First-principles data

| Compound | Case | Method | Mass-weighted displacement ΔQ between the charge states (-1/-2) [amu^½ Å] | Largest displacement of an atom between the charge states (-1/-2) [Å] |
|---|---|---|---|---|
| zinc-blende carborundum | magnesium-on-silicon substitution (MgSi), net spin 1 μB at charge -1 and 0 μB at charge -2 | HISS | 0.88 | 0.09 |